DFT results

We ran r2SCAN with independent particles and HSE06's gap, at 589 nm on CdSnSeBr2 (Cmcm) (gap: HSE06, wavelength: 589, thickness: 500) and found that its refractive index at 589 nm (for photon energies below the direct gap) is 2.55 and its refractive-index anisotropy Δn at 589 nm (when below the direct energy gap) is 0.096. We ran r2SCAN+rVV10 with independent particles and HSE06's gap, at 589 nm on monoclinic KNa7Be4I16 (Pm) (gap: HSE06, wavelength: 589, thickness: 500) and found that its refractive index at 589 nm (for photon energies below the direct gap) is 1.90 and its refractive-index anisotropy Δn at 589 nm (when below the direct energy gap) is 0.012.